Computed values

Task: estimate the r2SCAN+D3(BJ)+SOC result for the (0001) surface of hexagonal LaH3O3 [P63/m] (3.8 Å film).
Answer: γ_surf 0.62 J m⁻²